DFT results

crystal & symmetry & theory & result \\
\hline
tetragonal Y$_3$Ni$_2$Zn & P4/mmm, #123 & r²SCAN & ε$_2$^inter(3 eV) 9.4; ε$_2$^inter(5 eV) 9.5 \\
tetragonal Sc$_3$TiGa$_{12}$ & P4/mmm, #123 & r²SCAN & electric field gradient V$_{zz}$ at Ti -1.10 ×10²¹ V/m²; titanium electric field gradient (EFG) asymmetry parameter 0.00; magnitude of C$_Q$(Ti) 6.56 MHz; frequency of the uppermost Ti NQR line 1.41 MHz \\
monoclinic Tc$_2$Br$_3$F$_3$ & P2/c, #13 & r²SCAN+rVV10 & computed minimum direct band gap 1.51 eV \\
Cr3FeP4 & Pm & r²SCAN & DOS at the Fermi level 0.34 per eV per atom \\
monoclinic KHC$_3$O$_2$ & P2$_1$/c, #14 & r²SCAN shifted to the HSE06 gap & RI at 589 nm (vibration direction 19° from a) 1.64; refractive index at 589 nm for light polarized along b 1.91; refractive index at 589 nm at 32° to the c axis 2.29 \\
rhombohedral MgAgBi & R3m, #160 & r²SCAN+rVV10 & total DOS at the Fermi energy calculated with SOC 0.23 per eV per atom \\
Ni2AlSi & P21 & r²SCAN & ε$_2$^inter(3 eV) 14; ε$_2$^inter(5 eV) 11 \\
tetragonal TiTaMnCo & P4mm, #99 & r²SCAN & net spin moment 0.24 μB/atom \\